Calculated properties

Within DFT-r2SCAN, N-substituted 4H-SiC (P63mc, 6.25% of Si atoms replaced, dopant density 3.0×10²¹ cm⁻³) (periodic array of neutral dopants, site beside 4 C (quasi-cubic), at the undoped r2SCAN lattice, second-lowest competing form, site symmetry 3m) (remark: not checked against measurements) is found to have an energy relative to the preferred form with site symmetry m of 0.25 eV, a mean N nearest-neighbour bond length of 1.806 Å, a min. NN distance of N of 1.646 Å, a longest first-neighbour distance around the nitrogen atom of 1.859 Å and a displacement Δr of N relative to the host lattice site of 0.07 Å.

β-Ga2O3 (C2/m) with Sb on 4.17% of the Ga sites (1.6×10²¹ cm⁻³) (periodic array of neutral dopants, site beside 6 O, at the undoped r2SCAN lattice, second-lowest competing form, moved to the site beside 4 O, site symmetry m) was studied in DFT-r2SCAN (remark: not checked against measurements), where its energy relative to the preferred form with site symmetry m equals 0.35 eV, its mean Sb nearest-neighbour bond length equals 2.046 Å, its min. NN distance of Sb equals 2.002 Å, its longest first-neighbour distance around the antimony atom equals 2.132 Å and its displacement Δr of Sb relative to the host lattice site equals 0.22 Å.